First-principles data

r2SCAN+rVV10 run on layered hexagonal Al0.75Sc0.25N co-doped with 4.17 cat% Zn and 4.17 cat% Hf, held flat, unstressed, disorder represented by a single Al32Sc12Hf2Zn2N48 quasirandom cell finished: effective coordination number of Al = 4.5, mean bond length of Al = 1.969 Å, effective coordination number of Hf = 4.8, mean bond length of Hf = 2.075 Å, effective coordination number of Sc = 4.9, mean bond length of Sc = 2.110 Å
r2SCAN+rVV10 run on layered hexagonal AlN with Hf donors on 6.25% of the cation sublattice and compensating metal-site vacancies on 2.08% of it, flat layers imposed, on a wurtzite-phase (0001) template at -1% epitaxial strain, single quasirandom Al44Hf3N48 supercell finished: effective coordination number of Al = 3.3, mean bond length of Al = 1.805 Å, effective coordination number of Hf = 4.3, mean bond length of Hf = 2.000 Å, effective coordination number of N = 3.3, mean bond length of N = 1.813 Å
r2SCAN+rVV10 run on layered hexagonal AlN co-doped with 8.33 cat% Ga and 8.33 cat% La, held flat, unstressed, disorder represented by a single Al40Ga4La4N48 quasirandom cell finished: effective coordination number of Al = 4.2, mean bond length of Al = 1.943 Å, effective coordination number of Ga = 4.5, mean bond length of Ga = 2.015 Å, effective coordination number of La = 4.7, mean bond length of La = 2.313 Å
r2SCAN+rVV10 run on zinc-blende-type AlN alloyed with Mg and Sn at cation fractions of 16.7% and 16.7%, respectively, unstressed, disorder represented by a single Al32Mg8Sn8N48 quasirandom cell finished: effective coordination number of Al = 3.9, mean bond length of Al = 1.900 Å, effective coordination number of Sn = 4.0, mean bond length of Sn = 2.055 Å, effective coordination number of Mg = 4.0, mean bond length of Mg = 2.055 Å
r2SCAN+rVV10 run on rock-salt Al0.75Sc0.25N co-doped with 8.33 at.% Mg and 8.33 at.% Ti (cation basis), unstressed, disorder represented by a single Al28Sc12Ti4Mg4N48 quasirandom cell finished: effective coordination number of Al = 5.8, mean bond length of Al = 2.063 Å, effective coordination number of Sc = 5.9, mean bond length of Sc = 2.160 Å, effective coordination number of Mg = 5.9, mean bond length of Mg = 2.161 Å
r2SCAN+rVV10 run on antipolar orthorhombic (Pbca) Hf0.5Zr0.5O2 with Al on 3.12% of the cation sites, Gd on 3.12% of the cation sites and compensating vacancies on 1.56% of the O sites, stress-free, one quasi-random Hf15Zr15AlGdO63 cell finished: effective coordination number of Al = 4.9, mean bond length of Al = 1.901 Å, effective coordination number of Hf = 6.8, mean bond length of Hf = 2.135 Å, effective coordination number of Zr = 6.6, mean bond length of Zr = 2.140 Å